{"compound": "zinc blende CdS", "system": "rhodium atom occupying a cadmium lattice site (RhCd)", "method": "r2SCAN", "nearest-neighbour Rh–S distance, charge state +1 [Å]": 2.31, "Δr(Rh) from the lattice site, q = +1 [Å]": 0.03, "nearest-neighbour Rh–S distance, charge state 0 [Å]": 2.42, "Δr(Rh) from the lattice site, q = 0 [Å]": 0.04}